Calculated properties

With r2SCAN+rVV10, we obtain for AlSc2Sb3O12 (P21/c, No. 14) a bulk modulus of 204 GPa.
With r2SCAN+rVV10, we obtain for ordered Sn0.75Ge0.25Te (R3m, No. 160) a bulk modulus of 37 GPa.
Calculations on Ru3GaAs2 (P212121) with r2SCAN+rVV10 yield a bulk modulus of 162 GPa.
Calculations on CdGeTeO6 (P312, No. 149) with r2SCAN yield a bulk modulus of 138 GPa.
With r2SCAN, we obtain for Ga2TaSi (I4/mmm, No. 139) a bulk modulus of 139 GPa.
With r2SCAN, we obtain for Ta2Sc4C5 (P1, No. 1) a bulk modulus of 163 GPa.
Calculations on Sc2Sr3O5Te (P4/mmm, No. 123) with r2SCAN yield a bulk modulus of 89 GPa.
Calculations on Zr5ScCs2N8 (P-3m1, No. 164) with r2SCAN+rVV10 yield a bulk modulus of 153 GPa.
Calculations on Te3S2O15 (C2/c, No. 15) with r2SCAN+D4 yield a bulk modulus of 40 GPa.
With r2SCAN+rVV10, we obtain for ZnIr2 (P-3m1, No. 164) a bulk modulus of 280 GPa.
Calculations on Al2Nd3NaO8 (Amm2, No. 38) with r2SCAN yield a bulk modulus of 170 GPa.
With r2SCAN, we obtain for Bi11PtTa3MoO28 (P1) a bulk modulus of 86 GPa.